Computed values

crystal  symmetry  functional  result
tetragonal N1 Np1 Os1 P1  P4/nmm, tetragonal  r2SCAN  ε2 at 0.5 eV excluding the intraband (Drude) term 34; ε2 at 0.75 eV excluding the intraband (Drude) term 21; ε2 at 1 eV excluding the intraband (Drude) term 14; ε2 at 1.25 eV excluding the intraband (Drude) term 15; ε2 at 1.5 eV excluding the intraband (Drude) term 16; ε2 at 2 eV excluding the intraband (Drude) term 16
monoclinic Cu1 K1 Sc1 Se3  P2_1/m, monoclinic  r²SCAN+rVV10  ε2 at 0.5 eV excluding the intraband (Drude) term 16; ε2 at 0.75 eV excluding the intraband (Drude) term 6.5; ε2 at 1 eV excluding the intraband (Drude) term 3.3; ε2 at 1.25 eV excluding the intraband (Drude) term 2.4; ε2 at 1.5 eV excluding the intraband (Drude) term 2.7; ε2 at 2 eV excluding the intraband (Drude) term 1.9
MnPtZn2  I4/mmm  r2SCAN  ε2 at 3 eV excluding the intraband (Drude) term 13; ε2 at 5 eV excluding the intraband (Drude) term 7.8
tetragonal In5 Pt1 Zr1  P4/mmm, tetragonal  r2SCAN  ε2 at 0.5 eV excluding the intraband (Drude) term 57; ε2 at 0.75 eV excluding the intraband (Drude) term 39; ε2 at 1 eV excluding the intraband (Drude) term 29; ε2 at 1.25 eV excluding the intraband (Drude) term 26; ε2 at 1.5 eV excluding the intraband (Drude) term 26; ε2 at 2 eV excluding the intraband (Drude) term 21
hexagonal Hf5 In3 P1  P6_3/mcm, hexagonal  r2SCAN  ε2 at 0.5 eV excluding the intraband (Drude) term 46; ε2 at 0.75 eV excluding the intraband (Drude) term 29; ε2 at 1 eV excluding the intraband (Drude) term 30; ε2 at 1.25 eV excluding the intraband (Drude) term 24; ε2 at 1.5 eV excluding the intraband (Drude) term 25; ε2 at 2 eV excluding the intraband (Drude) term 20
orthorhombic Ga4 Ni1 Pd1 Y2  Amm2, orthorhombic  r2SCAN  ε2 at 3 eV excluding the intraband (Drude) term 12; ε2 at 5 eV excluding the intraband (Drude) term 10
Os2B3  P63/mmc  r2SCAN  ε2 at 0.5 eV excluding the intraband (Drude) term 17; ε2 at 0.75 eV excluding the intraband (Drude) term 21; ε2 at 1 eV excluding the intraband (Drude) term 16; ε2 at 1.25 eV excluding the intraband (Drude) term 13; ε2 at 1.5 eV excluding the intraband (Drude) term 13; ε2 at 2 eV excluding the intraband (Drude) term 9.9
rhombohedral Au15 Sb2 Sr2  R-3m, rhombohedral  r2SCAN  ε2 at 3 eV excluding the intraband (Drude) term 8.6; ε2 at 5 eV excluding the intraband (Drude) term 5.4
Zr3NbC4  R-3m  r2SCAN  ε2 at 3 eV excluding the intraband (Drude) term 13; ε2 at 5 eV excluding the intraband (Drude) term 10
hexagonal Al3 Cu2 Ir1 Sc3  P-62m, hexagonal  r2SCAN  ε2 at 0.5 eV excluding the intraband (Drude) term 91; ε2 at 0.75 eV excluding the intraband (Drude) term 48; ε2 at 1 eV excluding the intraband (Drude) term 33; ε2 at 1.25 eV excluding the intraband (Drude) term 15; ε2 at 1.5 eV excluding the intraband (Drude) term 13; ε2 at 2 eV excluding the intraband (Drude) term 17
orthorhombic Pt3 Sn2  Cmcm, orthorhombic  r2SCAN  ε2 at 0.5 eV excluding the intraband (Drude) term 38; ε2 at 0.75 eV excluding the intraband (Drude) term 22; ε2 at 1 eV excluding the intraband (Drude) term 27; ε2 at 1.25 eV excluding the intraband (Drude) term 23; ε2 at 1.5 eV excluding the intraband (Drude) term 20; ε2 at 2 eV excluding the intraband (Drude) term 16
Ti4AlC2P  P-6m2  r2SCAN  ε2 at 0.5 eV excluding the intraband (Drude) term 31; ε2 at 0.75 eV excluding the intraband (Drude) term 20; ε2 at 1 eV excluding the intraband (Drude) term 17; ε2 at 1.25 eV excluding the intraband (Drude) term 20; ε2 at 1.5 eV excluding the intraband (Drude) term 21; ε2 at 2 eV excluding the intraband (Drude) term 17
hexagonal S1 Sb3 Ti5  P6_3/mcm, hexagonal  r2SCAN  ε2 at 0.5 eV excluding the intraband (Drude) term 68; ε2 at 0.75 eV excluding the intraband (Drude) term 53; ε2 at 1 eV excluding the intraband (Drude) term 44; ε2 at 1.25 eV excluding the intraband (Drude) term 28; ε2 at 1.5 eV excluding the intraband (Drude) term 22; ε2 at 2 eV excluding the intraband (Drude) term 17
trigonal Ge2 In1 Mg1 Y1  P3m1, trigonal  r2SCAN  ε2 at 3 eV excluding the intraband (Drude) term 21; ε2 at 5 eV excluding the intraband (Drude) term 8.4
rhombohedral La3 Mg1 Zn8  R3m, rhombohedral  r2SCAN  ε2 at 0.5 eV excluding the intraband (Drude) term 118; ε2 at 0.75 eV excluding the intraband (Drude) term 92; ε2 at 1 eV excluding the intraband (Drude) term 60; ε2 at 1.25 eV excluding the intraband (Drude) term 47; ε2 at 1.5 eV excluding the intraband (Drude) term 39; ε2 at 2 eV excluding the intraband (Drude) term 24
rhombohedral Ac1 In2 Mg4  R-3m, rhombohedral  r2SCAN  ε2 at 3 eV excluding the intraband (Drude) term 14; ε2 at 5 eV excluding the intraband (Drude) term 2.7
tetragonal In6 Y1 Zn1  P4/mmm, tetragonal  r2SCAN  ε2 at 0.5 eV excluding the intraband (Drude) term 165; ε2 at 0.75 eV excluding the intraband (Drude) term 87; ε2 at 1 eV excluding the intraband (Drude) term 68; ε2 at 1.25 eV excluding the intraband (Drude) term 51; ε2 at 1.5 eV excluding the intraband (Drude) term 49; ε2 at 2 eV excluding the intraband (Drude) term 26
Y2Ir3AuGa4  P-4m2  r2SCAN  ε2 at 3 eV excluding the intraband (Drude) term 11; ε2 at 5 eV excluding the intraband (Drude) term 8.3
tetragonal La1 Ni1 Si2 Tc1  I-4m2, tetragonal  r2SCAN  ε2 at 0.5 eV excluding the intraband (Drude) term 42; ε2 at 0.75 eV excluding the intraband (Drude) term 26; ε2 at 1 eV excluding the intraband (Drude) term 18; ε2 at 1.25 eV excluding the intraband (Drude) term 20; ε2 at 1.5 eV excluding the intraband (Drude) term 22; ε2 at 2 eV excluding the intraband (Drude) term 16
CaIrIn3Ga  Pmma  r2SCAN  ε2 at 0.5 eV excluding the intraband (Drude) term 21; ε2 at 0.75 eV excluding the intraband (Drude) term 24; ε2 at 1 eV excluding the intraband (Drude) term 20; ε2 at 1.25 eV excluding the intraband (Drude) term 23; ε2 at 1.5 eV excluding the intraband (Drude) term 34; ε2 at 2 eV excluding the intraband (Drude) term 33
orthorhombic Ga3 Si1 Sr2  Fmmm, orthorhombic  r2SCAN  ε2 at 3 eV excluding the intraband (Drude) term 12; ε2 at 5 eV excluding the intraband (Drude) term 6.9
orthorhombic Au3 Ba2 Pt1  Pmm2, orthorhombic  r2SCAN  ε2 at 3 eV excluding the intraband (Drude) term 10; ε2 at 5 eV excluding the intraband (Drude) term 4.9
hexagonal Al1 C2 Ge1 Mo4  P-6m2, hexagonal  r2SCAN  ε2 at 0.5 eV excluding the intraband (Drude) term 61; ε2 at 0.75 eV excluding the intraband (Drude) term 40; ε2 at 1 eV excluding the intraband (Drude) term 26; ε2 at 1.25 eV excluding the intraband (Drude) term 25; ε2 at 1.5 eV excluding the intraband (Drude) term 42; ε2 at 2 eV excluding the intraband (Drude) term 17
tetragonal Ag3 Ba2 Mg1 Sb4  P-4m2, tetragonal  r²SCAN+rVV10  ε2 at 0.5 eV excluding the intraband (Drude) term 2.3; ε2 at 0.75 eV excluding the intraband (Drude) term 3.1; ε2 at 1 eV excluding the intraband (Drude) term 4.1; ε2 at 1.25 eV excluding the intraband (Drude) term 4.5; ε2 at 1.5 eV excluding the intraband (Drude) term 4.5; ε2 at 2 eV excluding the intraband (Drude) term 9.3
tetragonal Ga1 Nb2 Ru3  P4/mmm, tetragonal  r2SCAN  ε2 at 3 eV excluding the intraband (Drude) term 30; ε2 at 5 eV excluding the intraband (Drude) term 15
Pu(BH4)2  R-3m  r2SCAN  ε2 at 3 eV excluding the intraband (Drude) term 0.80; ε2 at 5 eV excluding the intraband (Drude) term 0.66
tetragonal Ba2 Ga7 Zn1  P-4m2, tetragonal  r2SCAN  ε2 at 0.5 eV excluding the intraband (Drude) term 74; ε2 at 0.75 eV excluding the intraband (Drude) term 36; ε2 at 1 eV excluding the intraband (Drude) term 25; ε2 at 1.25 eV excluding the intraband (Drude) term 20; ε2 at 1.5 eV excluding the intraband (Drude) term 20; ε2 at 2 eV excluding the intraband (Drude) term 28
tetragonal Ge1 La1 O1 Ru1  P4/nmm, tetragonal  r²SCAN+rVV10  ε2 at 3 eV excluding the intraband (Drude) term 6.8; ε2 at 5 eV excluding the intraband (Drude) term 6.1
CaMgNi  Pnma  r2SCAN  ε2 at 3 eV excluding the intraband (Drude) term 7.4; ε2 at 5 eV excluding the intraband (Drude) term 1.9
hexagonal Cu1 Er1 Ge1  P6_3mc, hexagonal  r2SCAN  ε2 at 3 eV excluding the intraband (Drude) term 9.8; ε2 at 5 eV excluding the intraband (Drude) term 12
tetragonal Al1 Ir4 La2 Si3  P-4m2, tetragonal  r2SCAN  ε2 at 3 eV excluding the intraband (Drude) term 13; ε2 at 5 eV excluding the intraband (Drude) term 7.9
tetragonal Cu5 Si1 Zn2  I4/mmm, tetragonal  r2SCAN  ε2 at 0.5 eV excluding the intraband (Drude) term 52; ε2 at 0.75 eV excluding the intraband (Drude) term 19; ε2 at 1 eV excluding the intraband (Drude) term 13; ε2 at 1.25 eV excluding the intraband (Drude) term 12; ε2 at 1.5 eV excluding the intraband (Drude) term 10; ε2 at 2 eV excluding the intraband (Drude) term 12